Simulation summary

The band of the Si-O stretch of OH bonded to Si (mixed with the motion of the slab's own bonds; bend of OH bonded to Si; 2 modes per cell) at the reacting site before the step O-SiMe3* + MgCp2 → O-Mg(C5H5)* + Si(C5H5)Me3 (earlier: SiMe3(NMe2) binds at O-H and loses NMe2 as HNMe2) on (101) surface of α-cristobalite SiO2 with 4.9 Q³ silanols/nm² (cell covering 1.6 square nanometres) was studied in r2SCAN+rVV10 (remark: not checked against measurements), where its absolute IR intensity A per cell (E-field perpendicular to the surface) equals 7.7 km/mol.